We ran r2SCAN meta-GGA on orthorhombic Co$_{2}$TiY$_{2}$ (space group Immm) and found that its largest spin moment within a sphere is 1.02 μB.

When trigonal AmFr$_{3}$O$_{8}$P$_{2}$ (space group P$\bar{3}$m1) is calculated with r2SCAN meta-GGA, the largest spin moment within a sphere is 5.46 μB.

We ran r2SCAN meta-GGA on tetragonal AuCo$_{2}$V$_{2}$ (space group P4/mbm) and found that its largest spin moment within a sphere is 0.93 μB, its mean spin splitting in the top 1 eV of filled states is 0.050 eV, its mean spin splitting in the bottom 1 eV of empty states is 0.051 eV and its best other order less best altermagnet is 5.2 meV per magnetic atom.

When FePd5Te (space group P4/mmm) is calculated with r2SCAN meta-GGA, the largest spin moment within a sphere is 3.63 μB.

When tetragonal Al$_{8}$Cr$_{4}$Lu (space group I4/mmm) is calculated with r2SCAN meta-GGA, the largest spin moment within a sphere is 2.84 μB and the best other order less best altermagnet is -207 meV per magnetic atom.

When La2MnNi3Sb4 (space group P-4m2) is calculated with r2SCAN meta-GGA, the largest spin moment within a sphere is 3.83 μB.

When monoclinic AgO$_{6}$TeTi (space group C2/c) is calculated with r2SCAN meta-GGA, the largest spin moment within a sphere is 0.47 μB and the best other order less best altermagnet is -3.0 meV per magnetic atom.

We ran r2SCAN+rVV10 on CrSeS (space group P-6m2) and found that its largest spin moment within a sphere is 2.06 μB.

When Bi2CmO4Cl (space group P4/mmm) is calculated with r2SCAN meta-GGA, the largest spin moment within a sphere is 6.49 μB.

When tetragonal CuHgO$_{4}$Ra$_{2}$ (space group P4/mmm) is calculated with r2SCAN+U, the largest spin moment within a sphere is 0.56 μB.

We ran r2SCAN+U on monoclinic LiO$_{5}$PbPu (space group C2/c) and found that its largest spin moment within a sphere is 1.10 μB, its mean spin splitting in the top 1 eV of filled states is 0.030 eV, its mean spin splitting in the bottom 1 eV of empty states is 0.023 eV and its best other order less best altermagnet is -0.2 meV per magnetic atom.

When triclinic Cu$_{6}$F$_{11}$O (space group P1) is calculated with r2SCAN meta-GGA, the largest spin moment within a sphere is 0.95 μB.